Q: What does DFT-r2SCAN give for ordered CaRuGe0.5Si0.5 (#99)?
A: The states at the Fermi level is 0.33 per eV per atom.

Task: estimate the DFT-r2SCAN result for Ag4In3 (#139).
Answer: states at the Fermi level 0.29 per eV per atom

Q: What does DFT-r2SCAN give for CaIrB (#64)?
A: The states at the Fermi level is 0.29 per eV per atom.

Q: What does r2SCAN+rVV10 give for B1 HoSb?
A: The states at the Fermi level is 0.11 per eV per atom.

Task: estimate the DFT-r2SCAN result for beta′-Ni2TiAl.
Answer: states at the Fermi level 0.83 per eV per atom

Q: What does DFT-r2SCAN give for CrGa12Al6 (P-1)?
A: The states at the Fermi level is 0.35 per eV per atom.

Q: What does DFT-r2SCAN give for Ca3Ag5 (#189)?
A: The states at the Fermi level is 0.34 per eV per atom.

Q: What does DFT-r2SCAN give for Y4PdZn3 (#123)?
A: The states at the Fermi level is 0.74 per eV per atom.